Cd2Sb3Br (C2/c) | r2SCAN+rVV10 | ρ: 5.76 g/cm^3 | formation energy with respect to competing phases: 19 meV per atom | cohesive energy Ec: 2.35 eV atom⁻¹